DFT results

[r2SCAN with HSE06 band edges] GaBaF₅ (space group #19), O incorporated on the F sublattice (O_F), site 4a at 0.02 0.86 0.0, in the growth that favours it most: formation energy with Fermi level at valence band top (charge +2) = -1.06 eV
[DFT-r2SCAN] Sc₂O₃/GaN interface (remark: a learned potential made the glass): insulator density = 3.718 g/cm³, insulator's optical permittivity = 4.258